Simulation summary

crystal  space group  method  remark  electron band mass [m0]
ordered CdGe0.5Si0.5N2  I-4  optB88-vdW  -  0.18
RbBrF2  R-3m  GGA-PBEsol  -  1.08
SnSiGe3O9  C2  r²SCAN  doubtful  1.79
B5P4Sb  Imm2  DFT-LDA  doubtful  0.29
yttrium indium selenide (YInSe2)  R-3m  WC  -  0.64
sodium aluminum iodide (Na2AlI3)  Immm  TASK  doubtful  0.30
GaAl4BAs6  Cm  GGA-PBEsol  -  0.13
strontium gold arsenide (Sr2AuAs)  R-3m  r²SCAN  -  0.24
hafnium platinum silicide (HfPtSi)  F-43m  WC  -  1.04
Cs3AgAuCl2Br3  I4mm  r2SCAN+D4  -  0.44
CdZn5SSe5  Pm  r²SCAN  -  0.13
scandium barium tantalum oxide (ScBa2TaO6)  Amm2  MS1  -  0.95